K4HClBr2 (P2/m, #10), (001) biaxial strain, ε∥ = +2.25%, ε⊥ = 0 by HSE -> computed energy band gap 4.64 eV
Ti6Al2As (titanium aluminum arsenide) (P-62m, #189), with the lattice vectors of Ti6Ga2As by HSE12s -> computed energy band gap 0.00 eV
InGaAl3N5 (indium gallium aluminum nitride) (R3m, #160), (0001) biaxial strain, ε∥ = +3%, ε⊥ = 0 by CAM-B3LYP (remark: doubtful: the k-mesh, or the interpolation on it, may be too coarse) -> computed energy band gap 6.18 eV
LiMgH3 (R3c), +1.5% shear strain between [11-20] and [1-100] by M08-SO -> computed energy band gap 7.68 eV
Li2CdGeSe2Te2 (Fmm2, #42), (010) biaxial strain, ε∥ = +2%, ε⊥ = 0 by M05 -> computed energy band gap 2.43 eV
BaSr2Au3O6 (barium strontium gold oxide) (C2/m, #12) by HSE (remark: doubtful: the run may have ended in a false, metastable or unconverged electronic or spin state) -> computed energy band gap 0.00 eV
MgZn3S2Te2 (R3m, #160) by HISS+SOC -> computed energy band gap 1.47 eV
Y2In2GaN5 (yttrium indium gallium nitride) (R-3m, #166), -1.5% (10-10) biaxial strain by r2SCANh -> computed energy band gap 2.45 eV
Ra2LaBiO6 (radium lanthanum bismuth oxide) (C2/m, #12) by r2SCANh+SOC -> computed energy band gap 3.35 eV
TiPtSi (titanium platinum silicide) (P6_3mc, #186) by HSE -> computed energy band gap 0.00 eV
MgMnC2O6 (R-3) by HSE -> computed energy band gap 5.55 eV
PbSiGe6 (I-4), +3% biaxial strain in the (001) plane, other dimensions held by TASK -> computed energy band gap 0.00 eV